DFT results

According to r²SCAN+rVV10, the band of the O-H stretch of weakly hydrogen-bonded OH bonded to Si (the higher in wavenumber of 2 such; 2 modes per cell) at the reacting site before the step O-H* + Si(nPr)Cl3 → O-Si(nPr)Cl2* + HCl on hydroxylated α-cristobalite SiO<sub>2</sub>(101) (single silanols, 4.9 OH/nm²) (cell area 1.6 nm²) (remark: such values missed their lab check in r2SCAN+rVV10; rough for a hydrogen-bonded group) has a band position with Morse anharmonic correction of 3582 1/cm.
According to r²SCAN+rVV10, the band of the O-H stretch of weakly hydrogen-bonded OH bonded to three La (the lower in wavenumber of 2 such; one mode per cell) at the reacting site before the step O-H* + HfCl4 → O-HfCl3* + HCl on hydroxyl-covered (0001) facet of hexagonal-phase La<sub>2</sub>O<sub>3</sub> (10.0 OH/nm²) (cell area 1.2 nm²) (remark: such values missed their lab check in r2SCAN+rVV10; one of several forms of this termination; rough for a hydrogen-bonded group) has a band position with Morse anharmonic correction of 3526 1/cm.
According to r²SCAN+rVV10, the band of the O-H stretch of weakly hydrogen-bonded OH bonded to Si (one mode per cell) at the reacting site after the step O-H* + HfCl4 → O-HfCl3* + HCl on OH-functionalized Si(111) surface with one group bonded to each top-layer Si (cell area 1.2 nm²) (remark: an idealized termination; the product may have lower forms; rough for a hydrogen-bonded group) has a band position with Morse anharmonic correction of 3385 1/cm.
According to r²SCAN+rVV10, the band of the N-H stretch of weakly hydrogen-bonded NH bonded to two Si (9 modes per cell) on β-Si3N4(0001) with 6.0 F and 6.0 NH per nm² (1.5 nm² cell) (remark: such values missed their lab check in r2SCAN+rVV10; rough for a hydrogen-bonded group) has a band position with Morse anharmonic correction of 3376 1/cm.
At the r²SCAN+rVV10 level, the band of the N-H stretch of hydrogen-bonded NH bonded to three Al (one mode per cell) at the reacting site after the step N-H* + N-Hf(NH2)3* → (N)2Hf(NH2)2* + NH3 (earlier: HfCl4 binds at N-H and loses Cl as HCl, then NH3 replaces the grafted group's Cl with NH2, releasing HCl (three times)) on (10-10) face of AlN whose topmost Al atoms each carry one NH<sub>2</sub> and whose topmost N atoms each carry one H (cell area 0.9 nm²) (remark: the product may have lower forms; rough for a hydrogen-bonded group) shows a band position with Morse anharmonic correction of 2987 1/cm.
According to r²SCAN+rVV10, the band of the O-H stretch of hydrogen-bonded OH bonded to two Zr (2 modes per cell) at the reacting site before the step O-H* + HfCl4 → O-HfCl3* + HCl on hydroxylated m-ZrO<sub>2</sub>(001) surface at a bridging OH coverage of 7.5 nm⁻² (cell area 1.1 nm²) (remark: such values missed their lab check in r2SCAN+rVV10; rough for a hydrogen-bonded group) has a band position with Morse anharmonic correction of 3329 1/cm.
At the r²SCAN+rVV10 level, the band of the O-H stretch of hydrogen-bonded OH bonded to two Al (3 modes per cell) at the reacting site after the step O-H* + SiCl4 → O-SiCl3* + HCl on hydroxylated α-Al2O3(0001), with 15.3 bridging OH per nm² (1.4 nm² cell) (remark: such values missed their lab check in r2SCAN+rVV10; the product may have lower forms; rough for a hydrogen-bonded group) shows a band position with Morse anharmonic correction of 3590 1/cm.